In2GeF6 (Fm-3m, No. 225) by r2SCAN meta-GGA → indium 5s occupation number per atom 1.9, barycentre of the filled part of the In 5s band referenced to the valence band edge Ev -0.84 eV, indium 5p occupation number per atom 0.4, barycentre of the filled part of the In 5p band referenced to the valence band edge Ev -3.87 eV, germanium 4s occupation number per atom 0.5, barycentre of the filled part of the Ge 4s band referenced to the valence band edge Ev -8.59 eV
CuY8Se7 (Fm-3m, No. 225) by r2SCAN meta-GGA → yttrium 4d occupation number per atom 2.2, copper 3d occupation number per atom 9.6, occupied Cu 3d band center relative to the Fermi level -3.49 eV, selenium 4p occupation number per atom 4.6, occupied Se 4p band center relative to the Fermi level -5.03 eV
ThP2O7 (thorium pyrophosphate) (Pa-3, No. 205) by r2SCAN meta-GGA → oxygen 2p occupation number per atom 4.9, barycentre of the filled part of the O 2p band referenced to the valence band edge Ev -2.32 eV
Zn3AuRh2 (Cmmm, No. 65) by r2SCAN meta-GGA → rhodium 4d occupation number per atom 8.8, occupied Rh 4d band center relative to the Fermi level -2.16 eV, gold 5d occupation number per atom 9.8, occupied Au 5d band center relative to the Fermi level -5.23 eV, zinc 3d occupation number per atom 10, occupied Zn 3d band center relative to the Fermi level -7.20 eV
Pt2S3 (platinum sesquisulfide) (R-3m, No. 166) by r²SCAN+rVV10 → platinum 5d occupation number per atom 8.4, occupied Pt 5d band center relative to the Fermi level -4.18 eV, sulfur 3p occupation number per atom 4.3, occupied S 3p band center relative to the Fermi level -4.19 eV
Au2Ba5O2 (C2/m, No. 12) by r²SCAN+rVV10 → barium 5p occupation number per atom 5.9, occupied Ba 5p band center relative to the Fermi level -13.96 eV, gold 5d occupation number per atom 9.8, occupied Au 5d band center relative to the Fermi level -4.56 eV, oxygen 2p occupation number per atom 5.3, occupied O 2p band center relative to the Fermi level -3.53 eV
GaTl2Br3 (Immm, No. 71) by r²SCAN+rVV10 → thallium 6s occupation number per atom 1.9, barycentre of the filled part of the Tl 6s band referenced to the valence band edge Ev -4.22 eV, thallium 6p occupation number per atom 0.8, gallium 4s occupation number per atom 1.9, barycentre of the filled part of the Ga 4s band referenced to the valence band edge Ev -3.36 eV, gallium 4p occupation number per atom 0.9
ordered Sr0.75Ca0.25Rh2 (R3m, No. 160) by r2SCAN meta-GGA → rhodium 4d occupation number per atom 8.5, occupied Rh 4d band center relative to the Fermi level -2.04 eV
Ca2ScMgO (P4/mmm) by r2SCAN meta-GGA → scandium 3d occupation number per atom 1.8, occupied Sc 3d band center relative to the Fermi level -1.86 eV, oxygen 2p occupation number per atom 5.2, occupied O 2p band center relative to the Fermi level -5.56 eV
Sc6C2OS3 (C2/m, No. 12) by r2SCAN meta-GGA → sulfur 3p occupation number per atom 4.8, occupied S 3p band center relative to the Fermi level -5.04 eV
Ni2CuAgF8 (Cmmm, No. 65) by r²SCAN+U → silver 4d occupation number per atom 9.3, barycentre of the filled part of the Ag 4d band referenced to the valence band edge Ev -2.64 eV, copper 3d occupation number per atom 9.1, barycentre of the filled part of the Cu 3d band referenced to the valence band edge Ev -3.34 eV, nickel 3d occupation number per atom 8.1, barycentre of the filled part of the Ni 3d band referenced to the valence band edge Ev -2.51 eV
TlEu2S3 (P-3m1) by r²SCAN+rVV10 → thallium 6s occupation number per atom 1.9, occupied Tl 6s band center relative to the Fermi level -4.14 eV, thallium 6p occupation number per atom 0.9, europium 5d occupation number per atom 1.6, europium 4f occupation number per atom 6.6, occupied Eu 4f band center relative to the Fermi level -0.59 eV
SnZnLa3 (C2/m, No. 12) by r2SCAN meta-GGA → tin 5s occupation number per atom 1.3, occupied Sn 5s band center relative to the Fermi level -7.04 eV, tin 5p occupation number per atom 2.8, occupied Sn 5p band center relative to the Fermi level -1.76 eV
C8H8N2O4S2 (P-1, No. 2) by r²SCAN+rVV10 → nitrogen 2p occupation number per atom 3.9, barycentre of the filled part of the N 2p band referenced to the valence band edge Ev -3.29 eV, sulfur 3p occupation number per atom 1.7, barycentre of the filled part of the S 3p band referenced to the valence band edge Ev -7.02 eV
Sn2RuY6 (P-62m, No. 189) by r2SCAN meta-GGA → tin 5p occupation number per atom 3.3, occupied Sn 5p band center relative to the Fermi level -2.01 eV
C4H7N3O3 (P21/c, No. 14) by r²SCAN+rVV10 → carbon 2p occupation number per atom 2.8, barycentre of the filled part of the C 2p band referenced to the valence band edge Ev -5.15 eV, hydrogen 1s occupation number per atom 0.6, barycentre of the filled part of the H 1s band referenced to the valence band edge Ev -6.26 eV, oxygen 2p occupation number per atom 4.5, barycentre of the filled part of the O 2p band referenced to the valence band edge Ev -2.83 eV